DFT results

Compound  Space group  System  Method  Calculated direct band gap [eV]
Mg5ZnO6  C2/m  +4.5% shear strain between [001] and [010]  HSE06@PBE  5.710
ScAlTa<sub>2</sub>O<sub>8</sub>  Imm2, No. 44  -  HSE06 hybrid DFT  4.282